* AgRh (space group P4/mmm, No. 123): LAK (remark: doubtful: the cell and its end members may not have kept one structure) mixing energy relative to Rh and Ag in the Fm-3m structure 243.0 meV per atom